* WC-type NbN [P-6m2]: r²SCAN magnetic moment per atom 0.00 μ_B/atom
* potassium tetrachlorochromate(II) [#64]: r2SCAN+rVV10 (remark: the magnetic order is undecided) magnetic moment per atom 0.57 μ_B/atom
* CaGa₂Ni [#63]: GGA-PBE magnetic moment per atom 0.00 μ_B/atom
* CoF₆K₂Mg [#123]: r2SCAN+U magnetic moment per atom 0.00 μ_B/atom
* Ni3Sn-type LaAl3 [P63/mmc]: r²SCAN magnetic moment per atom 0.00 μ_B/atom
* Ir₄Mn [#87]: r²SCAN magnetic moment per atom 0.00 μ_B/atom
* CdMg₅Sb₄ [#156]: HSE magnetic moment per atom 0.00 μ_B/atom
* Sr2LuAsO6 [C2/m]: r²SCAN magnetic moment per atom 0.00 μ_B/atom
* cesium silver indium bromide [#121]: HSEsol magnetic moment per atom 0.00 μ_B/atom
* vaterite calcium carbonate (Ama2 model): GGA-PBE magnetic moment per atom 0.00 μ_B/atom
* DyGeNi [#62]: GGA-PBE (remark: 4f moments left out) magnetic moment per atom 0.00 μ_B/atom
* MgIrPtGa [F-43m]: GGA-PBE magnetic moment per atom 0.00 μ_B/atom